{"formula": "clean Mo(110) vs. amorphous SiO₂ with 4.1 OH/nm²", "case": "initial uptake of tricarbonyl(cycloheptatriene)molybdenum after the inhibitor butylphosphonic acid (100 Pa; a full layer wherever it stays), precursor pressure of 10 Pa", "xc": "transition-state theory on r²SCAN+rVV10 (no better than guessing on published processes)", "remark": "this method missed its lab check on sticking probabilities; first steps on ideal surfaces, not a film's selectivity; one patch of a glass that a learned potential made; the slab has a lower form; this approach missed its lab check on selectivity; uptake on Mo(110) is rough; uptake on SiO2 is rough", "log10 of the Mo(110)/SiO₂ uptake rate ratio at 150 °C": -55.0, "log10 of the Mo(110)/SiO₂ uptake rate ratio at 250 °C": -45.4, "log10 of the Mo(110)/SiO₂ uptake rate ratio at 350 °C": -38.8}
{"formula": "Hf₀.₅Zr₀.₅O₂:Gd,Sc (P21/c monoclinic), Gd on 6.25% and Sc on 6.25% of cation sites, compensating vacancies on 3.12% of O sites", "case": "fully relaxed Hf₁₄Zr₁₄Gd₂Sc₂O₆₂ supercell, one special quasi-random structure", "xc": "HSE06", "remark": "not checked against measurements", "direction-averaged optical permittivity": 4.27}
{"formula": "asymmetric Σ3 [1-10] tilt grain boundary with (55-1)/(117) boundary planes in fcc Rh", "xc": "r2SCAN", "remark": "this method missed its lab check", "grain boundary energy [J/m2]": 1.04, "ΔV/A [Å]": 0.20}
{"formula": "hydrogen-covered silicon (001) 2×1 surface", "case": "reaction Si2H6(g) + H* → SiH3* + SiH4(g) (exchange with a surface group; the molecule's Si atom gives one of its own H atoms to the leaving group, and takes the surface's) at a surface Ge atom next to Si, slab model with a 2.36 nm² lateral cell", "xc": "transition-state theory on ωB97M-V//r²SCAN+rVV10 with a CCSD(T) cluster correction", "remark": "not checked against measurements; a higher saddle may lie on the way", "log10 k_ads→TS (k in s⁻¹) at 800 °C": 3.6, "log10 k_ads→TS (k in s⁻¹) at 1000 °C": 5.1}